First-principles data

crystal	space group	theory	remark	formation enthalpy [eV atom⁻¹]
HgCd4SeTe4	Imm2, No. 44	optPBE-vdW	-	-0.38
HgAgPSe4	Pc, No. 7	SevenNet-l3i5+D3(BJ) (machine-learned potential)	-	-0.12
Ba2La2NaAgS6	Amm2	HSE06	-	-1.94
Co8W	I4/mmm, No. 139	GAM	doubtful: it includes the strain energy of another functional's geometry	0.18
LaRbKSbSe4	P2/m, No. 10	r2SCAN	-	-1.42
AgW	P4/nmm, No. 129	LDA	-	0.41
PdPtSr2	Fm-3m, No. 225	HSE06	doubtful: it includes the strain energy of another functional's geometry	-0.71
PbK2SeSO8	R3m, No. 160	r2SCAN+rVV10	-	-1.66
Al2GaCuIr2Ti3	Amm2, No. 38	HSE06	-	-0.79
Al4P2AsSb	R3m, No. 160	r2SCAN	-	-0.53
IrHf3Zr2	R-3m, No. 166	MACE-MPA-0 (machine-learned potential)	-	-0.36
SbRh3	Pm-3m, No. 221	r2SCAN	-	-0.27
Ga2AlAg3S6	P31m, No. 157	HSE06	-	-0.60
In2AlLaO6	R-3, No. 148	AM05	-	-2.33
NiIrSr2O6	Fm-3m, No. 225	PBEsol	-	-1.70
SnAl3Co4	P4/mmm, No. 123	LDA	-	-0.47
ZrHfS2Te2	Cm, No. 8	r2SCAN+D3(BJ)-ATM+SOC	doubtful: it includes the strain energy of another functional's geometry	-1.45
TiNi4	I4/m	HSE06	-	-0.17
AgCa2	I4/mcm, No. 140	rev-vdW-DF2	doubtful: it includes the strain energy of another functional's geometry	-0.24
IrNbTa2	Ama2, No. 40	LDA	-	-0.47
Al2Hf3ZrC2	P3m1, No. 156	LDA	doubtful: it includes the strain energy of another functional's geometry	-0.74
CuAuRb2Se2	C2/m, No. 12	PBEsol+D3(BJ)	-	-0.60
Ag2Sr2AsPO8	Amm2, No. 38	MACE-MPA-0 (machine-learned potential)	-	-2.05
In4NP2As	Pmm2, No. 25	r2SCAN	-	-0.19
CoLaBN	P4/nmm, No. 129	r2SCAN+rVV10	-	-1.02
GaAuAg2F6	C2/m, No. 12	PET-MAD-S 1.6 (machine-learned potential)	-	-1.81
AgPdPtHf	I-4m2, No. 119	RPA@r2SCAN	-	-0.70
ZrCo3B	Pm-3m	r2SCAN	-	-0.28
NbV2Au9	P-3m1	PBEsol	-	0.13
ZnK2GeO4	I-4, No. 82	vdW-DF-C09	-	-1.86
SnSr2O2S2	C2/m, No. 12	r2SCAN+D3(BJ)-ATM	doubtful: it includes the strain energy of another functional's geometry	-2.22
AuInPd2	P4mm	PBEsol	-	-0.29